1. Pt2B, (10-11) film, about 10 Å thick, with Ni for the outermost Pt: WC theoretical bandgap energy 0.0 eV
2. hafnium vanadium nitride (Hf$_{4}$VN$_{4}$) (space group I4/m), (110) slab, 4.9 Å film: HSE work function Φ 2.8 eV
3. YSeO$_{3}$F (space group P2$_{1}$/m), (010) slab, 10.5 Å film: HSE surface formation energy 0.4 J m-2
4. intermetallic NbWMo$_{3}$ (space group I4mm): r2SCAN+SOC (remark: doubtful: it includes the strain energy of another functional's geometry) formation energy from the elements -0.1 eV atom⁻¹
5. Li$_{3}$SbO$_{4}$ (space group P2/c): r²SCAN theoretical largest gap near E$_{F}$ 4.067 eV, theoretical E$_{gap}$ (HOMO-LUMO) 4.067 eV
6. NbTeSeI2 (space group C2/m), sheet, 2 layers: HSE06+D3 theoretical minimum direct energy gap 1.781 eV
7. intermetallic Y$_{4}$Au$_{3}$Zn (space group P4/mmm), neutral Au vacancy (8-fold site), 32-atom cell, from the pure elements: PET-MAD-S 1.6 (machine-learned potential) defect formation enthalpy ΔH$_{f}$ 2.2 eV
8. intermetallic MoMn$_{2}$Co (space group Fm$\bar{3}$m): GGA-PBEsol (remark: doubtful) average DOS within approximately ±0.4 eV of the Fermi level 0.671 states/eV per atom, spin polarization near the Fermi level 8.44 %, largest single-site spin moment (m$_{max}$) 2.038 μ_B
9. intermetallic NbPt$_{5}$Pd$_{2}$ (space group I4/mmm), neutral Nb antisite on the Pd site, 32-atom cell: OFR2 average DOS within approximately ±0.4 eV of the Fermi level 0.778 states/eV per atom
10. intermetallic Pd$_{3}$AuZn (space group C2/c): r²SCAN formation energy from the elements -0.3 eV atom⁻¹
11. Hf9Zr3N5F (space group P-1), close pair: GGA-PBEsol average DOS within approximately ±0.4 eV of the Fermi level 0.613 states/eV per atom, pair interaction energy (negative = attractive) -0.055 eV
12. BaPdO3 (space group C2/m), (100) surface, 9.7 Å film: HISS+SOC theoretical minimum direct energy gap 4.376 eV
13. Ga$_{4}$Ni$_{4}$Ru$_{3}$FeMn$_{4}$ (space group P$\bar{4}$3m): GGA-PBEsol average DOS within approximately ±0.4 eV of the Fermi level 0.698 states/eV per atom, spin polarization near the Fermi level 48.54 %, largest single-site spin moment (m$_{max}$) 3.004 μ_B, magneto-crystalline anisotropy energy per atom (positive values indicate an easy axis) 0.000 meV/atom, magnetocrystalline anisotropy constant K (K > 0 for an easy axis) 0.000 MJ/m³, atomic orbital magnetic moment (most magnetic element) 0.027 μ_B
14. intermetallic Nb$_{6}$WPt (space group I4/mmm): GGA-PBEsol incompressibility 215 GPa
15. Cu2ZnSiS2Te2 (space group Fmm2), As substituting for S, 1 in 8: PET-OMat-S (machine-learned potential) energy of substitution 0.9 eV
16. tungsten molybdenum germanide (WMo$_{2}$Ge$_{6}$) (space group Immm), (010) slab, 16.4 Å film: r2SCAN+SOC (remark: doubtful: it includes the strain energy of another functional's geometry) surface formation energy 1.6 J m-2
17. Al$_{4}$In$_{3}$P$_{6}$As (space group Cm), substitutional Ge on the Al site (site 3 of 4), 1 in 12: r²SCAN (remark: doubtful) energy of substitution 2.2 eV
18. potassium manganese chloride (KMnCl$_{3}$) (space group P2$_{1}$/m): r²SCAN (remark: not the ground state) largest single-site spin moment (m$_{max}$) 4.441 μ_B; vs experiment: KMnCl3 (orthorhombic, Pnma): ordered moment = 3.78 μB (for Mn, 1.4 K)
19. magnesium silicide (Mg$_{5}$Si$_{3}$) (space group I4/mcm): LDA average DOS within approximately ±0.4 eV of the Fermi level 0.344 states/eV per atom
20. gallium aluminum arsenide (GaAl$_{6}$As$_{7}$) (space group R3), substitutional Se on the As site (site 1 of 3), 1 in 28: LDA theoretical largest gap near E$_{F}$ 1.329 eV, theoretical E$_{gap}$ (HOMO-LUMO) 0.000 eV
21. BiAuPtBaSb (space group P2$_{1}$/m), (010) slab, 9.6 Å film: HSE (remark: doubtful: it includes the strain energy of another functional's geometry) surface formation energy 0.6 J m-2
22. intermetallic YTiCu$_{2}$Pd$_{4}$ (space group Pmm2): HSE formation energy from the elements -0.6 eV atom⁻¹
23. I (space group P2/c), neutral I self-interstitial, 32-atom cell: PBEsol+D3 (remark: doubtful) net spin magnetisation per cell 0.489 μ_B, largest single-site spin moment (m$_{max}$) 0.035 μ_B
24. NbCl$_{3}$Br (space group C2/m): rev-vdW-DF2 formation energy from the elements -1.4 eV atom⁻¹